When Nb on Ga's site in GaAl3P4 in P-43m (an ordered alloy) is calculated with DFT-HSE06, the distance from the Nb atom to its nearest neighbour, P (charge +2) is 2.40 Å, the displacement of the Nb atom from the lattice site (charge +2) is 0.02 Å, the distance from the Nb atom to its nearest neighbour, P (charge +1) is 2.43 Å, the displacement of the Nb atom from the lattice site (charge +1) is 0.01 Å, the distance from the Nb atom to its nearest neighbour, P (charge 0) is 2.45 Å and the displacement of the Nb atom from the lattice site (charge 0) is 0.01 Å.